gamma-HMnO2, at 16 GPa by r2SCAN -> maximum local spin moment 3.610 Bohr magnetons
MnTe (space group R-3m, No. 166) by PBEsol+U -> maximum local spin moment 4.564 Bohr magnetons; vs experiment: MnTe (NiAs type, P63/mmc): ordered moment 5 μB (for Mn)
Pt2FeCuF12 (space group P-1, No. 2) by r2SCAN -> maximum local spin moment 3.904 Bohr magnetons
AlMnLa2O6 (space group P4/mmm, No. 123) by HSE06 -> maximum local spin moment 3.365 Bohr magnetons
Bi2MnGeTe5 (space group P3m1) by HSE03 -> maximum local spin moment 4.453 Bohr magnetons
V2AgLiF8 (space group Cmcm, No. 63) by PBE+U -> maximum local spin moment 1.920 Bohr magnetons
MnRb6O4 (space group P63mc, No. 186) by PBE+U -> maximum local spin moment 4.510 Bohr magnetons
V3AlPb4O13 (space group R3m, No. 160) by r2SCAN -> maximum local spin moment 0.000 Bohr magnetons